First-principles data

1. bromine-passivated Ge(100)-2×1 surface with one bromine atom on each dimer atom, etch step (*Ge)GeBr3 + Cl2(g) → *GeCl + GeBr3Cl(g) (Cl2 breaking the last Ge-Ge back bond; once the site has reacted with 2 Br2), supercell cross-section 1.28 nm²: r2SCAN+rVV10 (remark: includes the strain of a crowded layer; may include the relief of strain in an etched pit) final-state length of the newly formed Ge–Cl bond 2.17 Å
2. bare Ru(0001), band of the umbrella of CH3 bonded to Al and Ru (one mode per cell) at the reacting site after the step AlMe3 → AlMe2* + Me*, 1.0 nm² cell: rev-vdW-DF2 (remark: not checked against measurements; the product may have lower forms) infrared intensity per cell for polarization perpendicular to the surface 3.0 km/mol
3. a single Hf adatom on bare MgO(100): r2SCAN+rVV10 shortest distance to an O atom at the transition state of the lowest-barrier hop 2.45 Å, transition-state height above the clean surface's topmost atom, for the lowest-barrier hop 2.15 Å, QTAIM (Bader) charge at the saddle point of the lowest-barrier hop 0.04 e, unsigned Hirshfeld spin moment of the adatom in the transition state for the easiest hop 1.62 μ_B
4. In-Ga-Zn oxide (amorphous, 1:3:2 metal atomic ratio), Zn atom (neighbours O at 1.88, 1.92 and 1.93 Å; nearest metal Zn at 2.80 Å; 2.32 Å from the defect) at an O vacancy with one H 4.2 Å away (charge 0; as H on metal; the missing O was bonded to 2 In and 1 Ga; the metals nearest to the vacant site are Ga at 1.9 Å, Zn at 1.9 Å, Zn at 2.3 Å, In at 3.1 Å and Ga at 3.8 Å): HSE06 on r2SCAN geometries (remark: a learned potential made the glass; this form is never the stable one in HSE06) site-projected s spin magnetisation (PAW sphere) 0.004 electrons, spin-up minus spin-down p occupancy of the atom's PAW sphere 0.008 electrons, on-site d spin population (PAW sphere) 0.005 electrons
5. the aqueous equilibrium [Mg(C3H3O4)(H2O)4]⁺ ⇌ [Mg(C3H2O4)(H2O)4] + H⁺, ligand, in any protonation state: malonate: ωB97M-V/SMD//B3LYP-D4 with no outer waters and a literature proton hydration energy (remark: this method missed its lab check; the method's mean absolute error on like measurements is 4.1 log units) −log₁₀ Ka (T = 25 °C) 0.7, standard-state reaction Gibbs free energy (25 °C) 3.7 kJ/mol
6. the reaction Zn(C2H5)2* + WO2Cl2* → Zn(C2H5)2Cl* + WO2Cl* on W(110): r2SCAN+rVV10//rev-vdW-DF2 (remark: the same calculation in rev-vdW-DF2 missed its lab check; a pose with a barely broken bond is lower; the path's real top is probably higher; only an estimate, as no saddle converged) reaction barrier referenced to the separately adsorbed reactants 1.78 eV
7. the reaction SiHCl3* → SiHCl2* + Cl* on Ni/Si-terminated NiSi(111) precovered with 0.6 iPr-dad per nm², 1.54 nm² cell, iPr-dad: 1,4-diisopropyl-1,4-diazabutadiene: rev-vdW-DF2 (remark: not checked against measurements) reaction energy E_rxn, non-interacting separate adsorbates -1.50 eV
8. cuprite Cu₂O, defect pair of a vacancy on the copper sublattice and a sodium-for-copper substitution, charge -1, atom: O with 3 Cu at 1.82 to 1.83 Å and 1 Na at 2.26 Å, 1.7 Å from the defect: HSE06 ΔSCF on r2SCAN geometries (remark: such values missed their lab check) O 1s core-level binding energy shift from the defect-free crystal -1.51 eV
9. β polymorph of Si₃N₄ with 6.0 NH₂ and 6.0 NH per nm² on its (0001) facet, recoil ejection of N from the surface, kick along the outward normal to the N atom, which has 3 N-Si bonds to the surface and lies 2.10 Å below the highest atom, 1.50 nm² cell at 0 K, one trajectory after a recoil of 13.11 eV, the departing fragment being the kicked atoms with any ligands that hung on them, less any that have broken away: r2SCAN molecular dynamics departing fragment's kinetic energy normal to the surface at 136.35 fs 0.07 eV, departing fragment's kinetic energy normal to the surface at 167.79 fs 0.19 eV, departing fragment's kinetic energy normal to the surface at 197.65 fs 0.21 eV
10. amorphous In-Zn oxide (In:Zn = 1:5), O atom (bonded to 3 In and 1 Zn; 3.55 Å from the defect) at an O vacancy (charge 0; the missing O was bonded to 1 In and 3 Zn; nearest metals Zn at 1.7 Å, In at 1.8 Å, Zn at 2.1 Å, Zn at 2.2 Å and Zn at 3.2 Å): LAK on r2SCAN geometries (remark: such values missed their lab check; a learned potential made the glass; includes a lasting rearrangement of the glass) C_Q (e²qQ/h) of ¹⁷O 1.98 MHz
11. gaseous Re(CH3CH(CH3)O)Cl4: PBE0-D3(BJ)//ωB97X-D3(BJ) (remark: the singlet is spin-contaminated, so the true gap may be twice this; strong spin-orbit coupling is left out) energy of the singlet state with respect to the triplet state 29.3 kJ/mol
12. Ga7AlAs8 in F-43m, Zn on Ga's site, an ordered alloy, on the 24g site with 4 As neighbours at a mean 2.46 Å: DD-RSH-CAM + a hydrogenic model with r2SCAN's band mass (remark: spin-orbit coupling matters here, and is left out; this method missed its lab check) acceptor ionization energy (0/−1) 0.04 eV, Ec − ε(0/−1) 1.67 eV
13. atomic I on Al–Rh-terminated RhAl(110) in the presence of 4.9 preadsorbed I per nm², cell cross-section 1.01 nm^2: rev-vdW-DF2 (remark: this method missed its lab check on clean surfaces) E_ads (negative if bound) -2.20 eV, ΔΔE_ads vs. clean surface (positive = weaker binding) 0.93 eV
14. pair of In₂S₃ monolayers isostructural with α-In₂Se₃ and stacked fourfold side to fourfold side as AcBbA (lower) and BcCaB (upper), vertical pressure Pz = 4 GPa, site labels in bottom-up order, uppercase anions: DFT (LDA) (remark: not checked against measurements; a layer's own planes slip at some shifts, so it may keep its form only by symmetry) valence band maximum with respect to the top-surface vacuum level -7.206 eV, E_CBM w.r.t. the vacuum above the top surface -6.245 eV
15. pristine molybdenum (110) substrate, C atom (bonded to 3 H and C; one of 4 alike) of intact adsorbed Zr(NEtMe)4, coverage 0.65 × 10¹⁴ cm⁻²: r2SCAN ΔSCF on r2SCAN+rVV10 geometries (remark: not checked against measurements) initial-state part of the C 1s shift (relative to C bonded to 3 H and C in gaseous Zr(NEtMe)4, after adding the adsorbate-free surface's work function) 1.69 eV
16. substitution step from [CrO₂(OH)₂] + C₂H₅NO₂ to [CrO₃(C₂H₅NO₂)] + H₂O in water, ligand, in any protonation state: glycinate: r2SCAN-D4/SMD//B3LYP-D4 with no outer waters (remark: not checked against measurements, and ωB97M-V/SMD's mean absolute error on binding constants is 9.3 log units) common logarithm of the reaction equilibrium constant at 25 °C 2.9
17. amorphous In-Ga-Zn oxide (In:Ga:Zn = 1:4:1), O atom (neighbours Ga at 1.90 Å (which has 5 O), Zn at 1.99 Å (3 O), In at 2.20 Å (5 O), In at 2.22 Å (5 O); 2.56 Å from the defect) at interstitial H (charge -1; as H on metal; nearest metals Zn at 1.8 Å, In at 1.9 Å, Ga at 2.9 Å, Zn at 2.9 Å and In at 3.1 Å): HSE06 on r2SCAN geometries (remark: such values missed their lab check; a learned potential made the glass; usually not the lowest form at this charge) C_Q (e²qQ/h) of ¹⁷O 3.08 MHz, asymmetry parameter η of the electric field gradient tensor 0.54
18. CCF2 adsorbed on Rh(100): rev-vdW-DF2 minimum adsorbate–surface C–Rh distance 2.10 Å, r(C–C) within the adsorbate 1.43 Å, d(C–F) in the adsorbate 1.35 Å
19. [Ce(C₂H₃O₂)(OH)(H₂O)₆]2+ cation in aqueous media, tricapped trigonal prismatic, singlet, ligand bound by 2 carboxyl O; ligand, in any protonation state: acetate: B3LYP-D4/C-PCM with no outer waters shortest Ce–ligand bond distance among the carboxyl O donors 2.433 Å, Ce–O(ligand carboxyl) bond length (max.) 2.463 Å, Ce–OOH distance 2.071 Å, shortest Ce–O(water) distance 2.520 Å, largest Ce–Ow bond distance 2.577 Å
20. hydroxylated (-111) surface of monoclinic HfO₂ with 2.3 terminal OH/nm² and 2.3 bridging OH/nm², band of the C-C stretch of CH2 bonded to C and Si (mixed with the rock of CH3 bonded to C; wag of CH2 bonded to C and Si; the higher in wavenumber of 2 such; one mode per cell) at the reacting site after the step O-H* + Si(nPr)Cl3 → O-Si(nPr)Cl2* + HCl, supercell cross-section 1.3 nm²: rev-vdW-DF2 (remark: the product may have lower forms) d_avg of the bonds involved in the stretching mode 1.533 Å
21. 3R-MoS₂, iridium-for-molybdenum substitution: r2SCAN+rVV10 with HSE06 band edges (remark: spin-orbit coupling matters here, and is left out; less sure for a partly filled d or f shell) ε(+1/0) − Ev 0.56 eV, donor ionization energy (+1/0) 0.87 eV, acceptor ionization energy (0/−1) 0.83 eV, Ec − ε(0/−1) 0.60 eV
22. hydroxylated α-Al₂O₃(1-102) with 4.1 terminal and 4.1 bridging OH per nm², ordered monolayer of the aminosilane C12H29NSi (O-H* + R-SiMe2(NMe2) → O-SiMe2R* + HNMe2, R = octyl), surface density 2.05 molecules per nm², 1 in each cell: rev-vdW-DF2 number of gauche dihedrals in the tail chains 0 per cell, mean number of adsorbate–substrate bonds 1 per molecule, Si_ads–O_surf bond distance 1.66 Å
23. initially uncovered monoclinic-phase WO₃ (001) facet following adsorption of 1.8 HBr per square nanometre, removal of one surface atom as H2O(g), 1.08 nm^2 surface supercell: HSE06//r2SCAN+rVV10 (remark: not checked against measurements; an upper bound) ΔE_rem (minimum over sites found, any ligands supplied by the surface) 0.99 eV
24. AlN, defect pair of a hafnium-for-aluminum substitution and a carbon-for-nitrogen substitution, charge -1, spin 1/2, about Cs symmetry, nucleus: Al with 4 N at 1.85 to 1.90 Å, 5.32 Å from the atom with the most spin, mean of 2 alike: r2SCAN on HSE06 geometries atomic spin population (Voronoi partitioning) 0.007 electrons